Simulation summary

a-B$_{43}$C$_{57}$ (3.048 g/cc) was studied in r2SCAN+rVV10 (remark: a learned potential made the glass), where its Young modulus equals 578 GPa, its CN_avg equals 4.49, its bond length averaged over all bonds equals 1.614 Å, its ΔE$_{form}$ equals 0.491 eV atom⁻¹ and its pressure P equals 25 GPa.
Within r2SCAN+rVV10, a-B$_{8}$C$_{87}$N$_{5}$ (2.814 g/cc) (remark: a learned potential made the glass) is found to have a Young modulus of 493 GPa, a CN_avg of 3.44, a bond length averaged over all bonds of 1.503 Å, a ΔE$_{form}$ of 0.516 eV atom⁻¹ and a pressure P of 6.3 GPa.
Within r2SCAN+rVV10, amorphous Si93O7 at 2.423 g/cm³ (remark: a learned potential made the glass) is found to have a Young modulus of 117 GPa, a bond length averaged over all bonds of 2.292 Å, a ΔE$_{form}$ of -0.0244 eV atom⁻¹ and a pressure P of 2.5 GPa.
a-Si$_{20}$B$_{15}$N$_{30}$H$_{35}$ (at.%, 1.552 g/cc) was studied in r2SCAN+rVV10 (remark: a learned potential made the glass), where its Young modulus equals 44.1 GPa, its bond length averaged over all bonds equals 1.627 Å, its ΔE$_{form}$ equals -0.626 eV atom⁻¹ and its pressure P equals -0.97 GPa.
a-Si$_{65}$C$_{15}$N$_{20}$ (at.%, 2.720 g/cc) was studied in r2SCAN+rVV10 (remark: a learned potential made the glass), where its Young modulus equals 189 GPa, its bond length averaged over all bonds equals 2.026 Å, its ΔE$_{form}$ equals -0.175 eV atom⁻¹ and its pressure P equals -0.94 GPa.
amorphous C38N36Si26 at 2.742 g/cm³ was studied in r2SCAN+rVV10 (remark: a learned potential made the glass), where its Young modulus equals 247 GPa, its CN_avg equals 3.29, its bond length averaged over all bonds equals 1.646 Å, its ΔE$_{form}$ equals -0.281 eV atom⁻¹ and its pressure P equals 0.13 GPa.
a-Si$_{35}$C$_{28}$H$_{37}$ (at.%, 2.169 g/cc) was studied in r2SCAN+rVV10 (remark: a learned potential made the glass), where its Young modulus equals 124 GPa, its bond length averaged over all bonds equals 1.919 Å, its ΔE$_{form}$ equals 0.0266 eV atom⁻¹ and its pressure P equals 0.055 GPa.
amorphous C57B35Si8 at 2.946 g/cm³ was studied in r2SCAN+rVV10 (remark: a learned potential made the glass), where its Young modulus equals 444 GPa, its bond length averaged over all bonds equals 1.652 Å, its ΔE$_{form}$ equals 0.435 eV atom⁻¹ and its pressure P equals 15 GPa.
a-C$_{75}$H$_{25}$ (2.653 g/cc) was studied in r2SCAN+rVV10 (remark: a learned potential made the glass), where its Young modulus equals 472 GPa, its CN_avg equals 3.61, its bond length averaged over all bonds equals 1.502 Å, its ΔE$_{form}$ equals 0.355 eV atom⁻¹ and its pressure P equals 18 GPa.
a-Si$_{65}$N$_{35}$ (at.%, 2.804 g/cc) was studied in r2SCAN+rVV10 (remark: a learned potential made the glass), where its Young modulus equals 184 GPa, its CN_avg equals 3.67, its bond length averaged over all bonds equals 2.004 Å, its ΔE$_{form}$ equals -0.479 eV atom⁻¹ and its pressure P equals 2.1 GPa.
a-Si$_{36}$N$_{37}$H$_{27}$ (at.%, 2.754 g/cc) was studied in r2SCAN+rVV10 (remark: a learned potential made the glass), where its Young modulus equals 181 GPa, its bond length averaged over all bonds equals 1.762 Å, its ΔE$_{form}$ equals -0.663 eV atom⁻¹ and its pressure P equals 5.8 GPa.
Within r2SCAN+rVV10, a-Si$_{62}$N$_{28}$H$_{10}$ (at.%, 2.583 g/cc) (remark: a learned potential made the glass) is found to have a Young modulus of 148 GPa, a CN_avg of 3.70, a bond length averaged over all bonds of 2.033 Å, a ΔE$_{form}$ of -0.354 eV atom⁻¹ and a pressure P of 2.1 GPa.
a-Si$_{30}$C$_{30}$N$_{31}$H$_{9}$ (at.%, 2.848 g/cc) was studied in r2SCAN+rVV10 (remark: a learned potential made the glass), where its Young modulus equals 264 GPa, its CN_avg equals 3.47, its bond length averaged over all bonds equals 1.706 Å, its ΔE$_{form}$ equals -0.406 eV atom⁻¹ and its pressure P equals 2.1 GPa.
Within r2SCAN+rVV10, amorphous C65Si23N12 at 3.045 g/cm³ (remark: a learned potential made the glass) is found to have a Young modulus of 369 GPa, a CN_avg of 3.59, a bond length averaged over all bonds of 1.673 Å, a ΔE$_{form}$ of 0.232 eV atom⁻¹ and a pressure P of 9.5 GPa.
a-C$_{91}$H$_{9}$ (at.%, 2.441 g/cc) was studied in r2SCAN+rVV10 (remark: a learned potential made the glass), where its Young modulus equals 331 GPa, its CN_avg equals 3.23, its bond length averaged over all bonds equals 1.460 Å, its ΔE$_{form}$ equals 0.533 eV atom⁻¹ and its pressure P equals 3.6 GPa.
a-B$_{61}$C$_{31}$N$_{8}$ (1.539 g/cc) was studied in r2SCAN+rVV10 (remark: a learned potential made the glass), where its Young modulus equals 126 GPa, its CN_avg equals 3.79, its bond length averaged over all bonds equals 1.628 Å, its ΔE$_{form}$ equals 0.260 eV atom⁻¹ and its pressure P equals -3.1 GPa.